Computed values

PET-OMat-S (machine-learned potential) gives bismuth iron aluminum oxide (Bi$_2$FeAlO$_6$) (P4/mmm, no. 123) a min. optical phonon freq. at Γ (imag. as negative) of -186.7 1/cm.

PBEsol0 predicts that strontium magnesium titanium oxide (SrMgTi$_2$O$_6$) (I4mm, no. 107) has a calculated E$_g$^dir of 4.963 eV.

r²SCAN predicts that TaTi3Si4 (Pmmm) (-0.8% biaxial strain in the (001) plane) has an atomic volume of 14.7 Å³ per atom.

GGA-PBE predicts that Al$_3$ScB$_2$N$_6$ (P3m1, no. 156) has an atomic volume of 9.7 Å³ per atom.